| Formula | Space group | System | Theory | Remark | Result |
|---|---|---|---|---|---|
| 4H-silicon carbide | P6₃mc, hexagonal | tantalum at an interstitial site, 4H polytype, charge +2, spin 1/2, about Cs symmetry, nucleus: C with 3 Si at 1.84 to 1.93 Å and 1 Ta at 2.03 Å, 2.03 Å from the atom with the most spin | hybrid DFT (HSE06) | - | principal ¹³C hyperfine value (smallest in size) 12.2 MHz; principal ¹³C hyperfine value (middle in size) -13.4 MHz; principal ¹³C hyperfine value (largest in size) -18.5 MHz; core-polarization part of the isotropic ¹³C hyperfine coupling -7.48 MHz |
| diamond-cubic Ge | Fd-3m | N on Ge's site next to Sb on Ge's site, in its lowest form at each charge | DFT (r2SCAN) | - | relaxation volume (charge 0) -10.0 Å³; slope of the formation energy with tensile biaxial strain in the (001) plane (charge 0) 59 meV/%; slope of the formation energy with tensile strain under uniaxial stress along [110] (charge 0, minimum over orientations) -34 meV/%; slope of the formation energy with tensile strain under uniaxial stress along [110] (charge 0, maximum over orientations) 92 meV/% |
| α-alumina | R-3c, rhombohedral | hydrogen-carbon pair (Hᵢ–C_O), spin-polarized, total moment 0 μB at charge state +1 and 1 μB at charge state 0 | DD-r2SCAN | a lower electronic state was found; one vibration describes it poorly; such values missed their lab check | Huang Rhys factor (charge +1, from the geometry of charge 0) 27; effective phonon energy (charge +1, along the +1/0 configuration coordinate) 70 meV; Huang Rhys factor (charge 0, from the geometry of charge +1) 81; effective phonon energy (charge 0, along the +1/0 configuration coordinate) 62 meV; emission width at 0 K (electron capture at charge +1) 1.10 eV |
| cubic zinc telluride | F-43m, cubic | iron at the zinc position, spin-polarized, total moment 4 μB at charge state 0 and 3 μB at charge state -1 | HISS | - | mass-weighted displacement ΔQ between the charge states (0/-1) 1.85 amu^½ Å; largest displacement of an atom between the charge states (0/-1) 0.05 Å |
| rock salt Al0.67Sc0.33N with Zn on 8.33% of the cation sites and O on 8.33% of the anion sites | - | stress-free, one quasi-random Al28Sc16Zn4N44O4 cell | r2SCAN+rVV10 | - | effective coordination number of Al 5.7; mean bond length of Al 2.057 Å; effective coordination number of Sc 5.9; mean bond length of Sc 2.166 Å; effective coordination number of Zn 5.4; mean bond length of Zn 2.150 Å |
| W–O bond cleavage in WO₂(OH)-OWO₂OH (a cluster model of WO₃) by OH⁻ in aqueous solution | - | extra explicit H2O: 3, etchant: 1 mol/L, reaction type: hydrolysis | ωB97M-V/SMD//B3LYP-D4 | this method missed its lab check; the vibrations don't confirm a saddle; includes the metal's uptake of water; the metal may hold too few waters; forms with a further bridge, which can be much lower, were left out | electronic energy of the transition state relative to the separated reactants (W-O breaks) -171.7 kJ/mol |
| CH₃ transfer from adsorbed Si(CH₃)(OC(CH₃)(CHC(CH₃)(O))) to the Pt(111) surface leaving adsorbed SiOC(CH₃)(CHC(CH₃)(O)) | - | - | optB88-vdW//rev-vdW-DF2 | the same calculation in rev-vdW-DF2 missed its lab check; the barrier may be too low, as DFT didn't follow the whole path | activation barrier from the adsorbed reactant 1.48 eV |
| monoclinic ZrO2 | P21/c | Si on Zr's site next to Si on Zr's site, charge 0 | DFT (r2SCAN) | such values missed their lab check | initial-state O 1s binding-energy shift from the perfect crystal (one atom 4.9 Å from the defect's centre) 0.33 eV |
| quartz (silica) | P3₂21, trigonal | hafnium-germanium pair (Hf_Si–Ge_Si), charge -1, spin 1/2, about C1 symmetry, nucleus: O with 1 Si at 1.59 Å and 1 Ge at 1.81 Å, 1.81 Å from the atom with the most spin | hybrid DFT (HSE06) | a lower, rearranged state exists | isotropic ¹⁷O hyperfine coupling a -52.2 MHz; axial ¹⁷O hyperfine coupling b (A∥ = a + 2b) -7.13 MHz; quadrupole coupling eQVzz/h of ¹⁷O -5.35 MHz; field-gradient asymmetry η 0.46; net spin on the atom (in its Voronoi cell) 0.045 electrons; net s spin on the atom (in its PAW sphere) 0.006 electrons |
| OH/H-terminated AlN(10-10) (one OH on each top-layer Al, one H on each top-layer N) | - | surface O atom (bonded to H and Al, and to Hf of the adsorbate; accepting an H bond from N, donating an H bond to O; level with the adsorbate-free surface's top heavy atom) beside reacted Hf(NMe2)4 (split into C6H18HfN3 (on O) and C2H7N (with H from the slab, with no bond to the surface)), coverage = 1.08/nm2 | r2SCAN+rVV10 | the surface is metastable, as it has a lower form; other products may be lower | bond length O-H 0.97 Å; bond length O-Al 1.76 Å; bond length O-Hf (to the adsorbate) 2.39 Å; hydrogen-bond length from H to its acceptor (accepted from N) 2.15 Å; hydrogen-bond length from H to its acceptor (donated to O) 2.18 Å |
| third transition state in the aqueous cleavage of the Ge-N bond of GeF3-NH2 (a cluster model of the oxidised surface of a nitride of Ge) by acid hydrolysis with H3O⁺ | - | 3 further explicit waters, etchant at 1 mol/L, associative path; at this point: Ge-O forms | B3LYP-D4/C-PCM | - | Ge-N distance (bond to the leaving group) 1.942 Å; magnitude of the imaginary frequency 108 cm-1; Ge-O distance (forming bond) 3.078 Å; angle between the forming bond and the bond to the leaving group 62 degrees |
| Mn solute at the Σ13 (31-40)/[0001] symmetrical tilt grain boundary of hcp Ru | - | solute concentration at the boundary of 1 atom/0.83 nm² | DFT (r2SCAN) | not checked against measurements; the host has moments that may be an artifact | free-surface segregation energy from a substitutional site in bulk Ru (negative if bound) (solute left where the cleavage finds it) -0.99 eV |
| interstitial hydrogen just below the silicon-terminated (011) surface of PtSi | - | b < a < c setting, least strongly bound H of an adlayer of 10.1 nm⁻² (8/cell), others kept on the surface, lowest-energy site at 2.37 to 4.73 Å depth | BEEF-vdW on rescaled rev-vdW-DF2 geometries | the same calculation in rev-vdW-DF2 missed its lab check on pure metals; reference state: metastable, as a structure with two adatoms bonded lies lower | energy relative to H on the surface 1.25 eV |
| Ru(tmm)(CO)3 adsorbed on Al-terminated RuAl(100) precovered with 5.0 C2H5 per nm² | - | 1.61 nm² cell, tmm: trimethylenemethane | RPBE//rev-vdW-DF2 | the same calculation in rev-vdW-DF2 missed its lab check on clean surfaces; it binds differently on the clean surface | change in adsorption energy from the clean surface (positive if weaker) 0.45 eV |
| P6₃mc phase of ZnO with 1.39% of its zinc atoms replaced by lutetium (5.9×10²⁰ cm⁻³) | - | periodic dopants in charge state q = 0, undoped lattice parameters from r2SCAN, w/o SOC | DFT (r2SCAN) | not checked against measurements | shift on doping of the lowest level into which the valence band edge splits -0.264 eV; spectral weight of the lowest level into which the valence band edge splits 11 %; shift on doping of the second-lowest level into which the valence band edge splits 0.012 eV; spectral weight of the second-lowest level into which the valence band edge splits 85 % |
| AlCl₃* + CuCl* → AlCl₄* + Cu* over the Al/Cu-terminated (101) face of theta-CuAl₂ | - | - | rev-vdW-DF2 | - | Cu-Cl distance in the transition state (breaking bond) 2.72 Å; Al-Cl distance in the transition state (forming bond) 2.56 Å; magnitude of the transition state's imaginary frequency (rigid slab) 30 cm-1; net Bader charge on the adsorbate in the transition state -2.01 e; zero-point correction to the forward barrier -0.01 eV |
| oxygen interstitial defect in amorphous In-Ga-Zn oxide of metal composition In:Ga:Zn = 4:1:1 | - | at a site where it rests at charge 0 as a peroxide ion, with O bonded to In at 2.32 Å, In at 2.35 Å, Zn at 2.49 Å, and O bonded to In at 2.24 Å, In at 2.27 Å, In at 2.62 Å | HSE06 (relaxed in HSE06) | a learned potential made the glass; not checked against measurements, and a related check on crystals missed; one site in one model; includes a lasting rearrangement of the glass | effective correlation energy U -1.07 eV |
| a-InGaZnO₄ at a low density of 5.24 g/cm³ | - | O atom (bonded to 1 In, 1 Ga and 1 Zn; 3.40 Å from the defect) at an O vacancy with one H 4.2 Å away (charge -1; as H on metal; the missing O was bonded to 2 In and 1 Zn; the metals nearest to the vacant site are In at 1.6 Å, In at 1.8 Å, Zn at 2.2 Å, Zn at 2.6 Å and In at 3.4 Å) | LAK on r2SCAN geometries | such values missed their lab check; a learned potential made the glass; metals trap two of the electrons, and in HSE06 such forms are almost never as stable as charge +1 | quadrupole coupling C_Q of ¹⁷O -4.07 MHz |
| wurtzite gallium nitride | - | manganese at the gallium position, charge +1, spin 3/2, about Cs symmetry, nucleus: Ga with 4 N at 1.93 to 2.00 Å, 3.16 Å from the atom with the most spin, mean of 2 alike | r2SCAN on HSE06 geometries | the isotropic part lacks core polarization; in a test radical the isotropic part was over 25% off the all-electron value | isotropic ⁶⁹Ga hyperfine coupling a 14.7 MHz; axial ⁶⁹Ga hyperfine coupling b (A∥ = a + 2b) 0.81 MHz |
| reaction Rh(EtCp)(cod)* → Rh(cod)* + (EtCp)* on Rh(211) | - | cod: 1,5-cyclooctadiene | rev-vdW-DF2 | this method missed its lab check; an adsorbate's ring lies on the surface, and has nearly left its metal; the barrier may be far too high, as the path may not begin at the reactant's lowest pose | activation barrier from the adsorbed reactant 0.45 eV |
| amorphous mixed oxide of indium, gallium and zinc in the atomic proportions 5:1:6 | - | In atom (bonded to 5 O; 2.95 Å from the defect) at interstitial H (charge +1; as a hydroxyl; nearest metals Zn at 2.4 Å, Ga at 2.5 Å, In at 2.7 Å, In at 2.7 Å and In at 3.0 Å) | DFT (r2SCAN) | such values missed their lab check, which had only other elements; a learned potential made the glass; includes a lasting rearrangement of the glass | quadrupole coupling C_Q of ¹¹⁵In 263 MHz; field-gradient asymmetry η 0.78 |
| gaseous Sc(NHMe)3⁺ | - | doublet, cation of: tris(methylamido)scandium | ωB97X-D3(BJ) | - | zero-point energy 4.328 eV |
| the reaction TiI4* → TiI3* + I* on Al-terminated Al3Ti(110) precovered with 17.9 Ti per nm² | - | 1.4 nm² cell | harmonic transition-state theory on rev-vdW-DF2 | this method missed its lab check on clean surfaces' barriers; the program warned about an electronic state; it may split as it lands; may be too fast, as any rise to the separated fragments isn't counted | log10 of the forward rate constant in s⁻¹ (200 °C) 12.2; log10 of the forward rate constant in s⁻¹ (300 °C) 12.3; log10 of the forward rate constant in s⁻¹ (400 °C) 12.3 |
| monoclinic HfO2 | P21/c | La on Hf's site next to interstitial Li, charge +1, spin 1/2, about C1 symmetry, nucleus: O with 1 O at 2.13 Å and 4 Hf at 2.18 to 2.73 Å, with the most spin | hybrid DFT (HSE06) | - | principal ¹⁷O hyperfine value (smallest in size) 24.1 MHz; principal ¹⁷O hyperfine value (middle in size) 25.3 MHz; principal ¹⁷O hyperfine value (largest in size) -262 MHz; core-polarization part of the isotropic ¹⁷O hyperfine coupling 82.0 MHz |